Simulation summary

CuBiO3, (001) film, about 13 Å thick (on the ordered crystal's own axes) by HLE16 => E_vac − E_CBM 6.33 eV
(100) Ni2PtRh surface (I-4m2, #119), slab thickness = 3.6 Å by PBEsol+SOC => total magnetic moment per atom 0.69 μB/atom